DFT results

Within DFT-r2SCAN, ScZrSb [I4/mmm] is found to have a DOS at the Fermi level (SOC included) of 1.08 per eV per atom.

LaNaNb4O12 [I4/mmm, no. 139] was studied in DFT-r2SCAN, where its ⟨q_Bader⟩(Na) equals 0.91 e, its ⟨q_Bader⟩(La) equals 2.21 e, its ⟨q_Bader⟩(Nb) equals 2.93 e and its ⟨q_Bader⟩(O) equals -1.24 e.

Within DFT-r2SCAN, KP2S6Sm [P21, no. 4] is found to have a conduction-band effective mass along a of 1.5 m_e, an electron effective mass along b of 1.7 m_e and an effective electron mass along c* of 35 m_e.

Within r²SCAN+rVV10, AuCsS [Cmcm, no. 63] is found to have a V_zz(Cs) of -10.7 ×10²¹ V/m², an EFG asymmetry (Cs) of 0.77, an absolute value of eQV_zz/h at the cesium nucleus of 0.884 MHz, a highest-frequency Cs NQR line of 0.178 MHz, a V_zz(S) of -12.1 ×10²¹ V/m² and an EFG asymmetry (S) of 0.23.

Br4InTlZn [P21/m, no. 11] was studied in r²SCAN+rVV10, where its electron effective mass along b equals 0.45 m_e, its electron m* at 15° relative to the c axis equals 0.46 m_e and its electron effective mass at 15° from the normal to the bc plane equals 0.81 m_e.

AtCsF2 [R-3m, no. 166] was studied in r²SCAN shifted to the HSE06 gap+SOC, where its calculated absorption onset relative to the band gap equals 0.71 eV, its lowest photon energy with direct absorption coefficient α_dir ≥ 10 μm⁻¹ equals 5.90 eV, its direct contribution to the absorption coefficient at 589 nm equals 0.00 per μm and its ideal solar cell efficiency for a 0.5 μm thick absorber with direct absorption only equals 2.9 %.

Within DFT-HSE06, C24H28Co2 [P-1] is found to have a calculated smallest direct gap of 2.65 eV.

Within DFT-r2SCAN, Au2PtSr8 [C2/m, no. 12] is found to have a ρ × λ (worst axis) of 49.6 ×10⁻¹⁶ Ω m².

AlBiCl4Te [I-4, no. 82] was studied in r²SCAN+rVV10, where its Al–Cl nearest-neighbor distance equals 2.12 Å and its Bi–Te nearest-neighbor distance equals 2.97 Å.

Sr8MgIn2 [Immm] was studied in DFT-r2SCAN, where its d_NN(Sr–Sr) equals 3.46 Å, its Sr–In nearest-neighbor distance equals 3.59 Å and its Sr–Mg nearest-neighbor distance equals 3.68 Å.

Within DFT-r2SCAN, Cu2Se2Sr [P-3m1, no. 164] is found to have an average atomic basin volume of strontium from Bader analysis of 18.3 Å^3, an average atomic basin volume of copper from Bader analysis of 15.1 Å^3 and an average atomic basin volume of selenium from Bader analysis of 28.3 Å^3.

Within DFT-r2SCAN, Ag2La3Mg7 [R-3m, no. 166] is found to have a V_zz(Ag) of -3.70 ×10²¹ V/m² and an EFG asymmetry (Ag) of 0.00.